Compound	Space group	Case	Theory	Remark	Energy difference E − E(FM start) [meV per Fe atom]
rhombohedral CdFeC$_2$O$_6$	R-3	AFM stacking of FM (10-11) layers	PBEsol	doubtful: the cells may be in different spin or electronic states, so their differences needn't come from the stated change	-31.57
Fe4PdPtB4	P4/m	spins alternating (001) planes	LDA	doubtful: it includes the strain energy of another functional's geometry	53.24
orthorhombic Fe$_3$In$_2$B$_2$	Cmmm	AFM stacking of FM (100) layers	r²SCAN	doubtful: it includes the strain energy of another functional's geometry	47.32
hexagonal Fe$_6$AlGe	P-6m2	AFM stacking of FM (0001) layers	HSE06	doubtful: it includes the strain energy of another functional's geometry	348.0
tetragonal Ta$_2$WFe	P4/mmm	AFM stacking of FM (001) layers	r²SCAN	doubtful: it includes the strain energy of another functional's geometry	26.12
FeGaIn	Pmmm	spins alternating (010) planes	OFR2	doubtful: it includes the strain energy of another functional's geometry	-30.50
monoclinic Fe$_3$Au$_8$	C2/m	AFM stacking of FM (010) layers	mBEEF	doubtful: it includes the strain energy of another functional's geometry	54.87
Sc3FeS6	R-3	spins alternating (0001) planes	HSE06	doubtful: it includes the strain energy of another functional's geometry	-12.03
tetragonal Fe$_2$InSi	P4/mmm	non-spin-polarized	PBEsol	-	17.03
tetragonal Fe$_4$N$_3$	I4/mmm	AFM stacking of FM (100) layers	rMS-RPBEl	doubtful: it includes the strain energy of another functional's geometry	21.59
orthorhombic FeSn$_2$	Fddd	non-spin-polarized	LDA	doubtful: it includes the strain energy of another functional's geometry	26.48
orthorhombic La$_3$FeO$_6$	Cmc2$_1$	AFM stacking of FM (001) layers	optB88-vdW	doubtful: it includes the strain energy of another functional's geometry	0.07
cubic Sr$_2$FeWO$_6$	Fm-3m	non-spin-polarized	LDA+U	-	667.9
orthorhombic ordered Fe$_3$Al$_{0.75}$Ga$_{0.25}$	Imm2	non-spin-polarized	r²SCAN	doubtful: it includes the strain energy of another functional's geometry	839.9
Fe9Ge	C2/m	no spin	BEEF-vdW	doubtful: it includes the strain energy of another functional's geometry	324.4
cubic Fe$_3$Si	Fm-3m	non-spin-polarized	MS1	-	315.4
orthorhombic Fe$_8$Au	Immm	non-spin-polarized	LDA	doubtful: it includes the strain energy of another functional's geometry	-40.37
tetragonal Cs$_2$FeBrF$_6$	I4/mmm	non-spin-polarized	PBEsol	-	1286